Within DFT-HSE06, a Mn dopant on a La site in A-type La2O3 (charge +1, spin 3/2, about Cs symmetry, nucleus: La with 7 O at 2.32 to 2.71 Å, 3.36 Å from the atom with the most spin, mean of 3 alike) (remark: hardly checked against measurements for such a metal; this charge is never the stable one; the isotropic part lacks core polarization) is found to have an eigenvalue of the ¹³⁹La hyperfine interaction tensor with the smallest absolute value of 12.7 MHz, a lanthanum-139 principal hyperfine constant A_2 (second largest in magnitude) of 13.4 MHz and a lanthanum-139 principal hyperfine constant A_zz (largest in magnitude) of 17.0 MHz.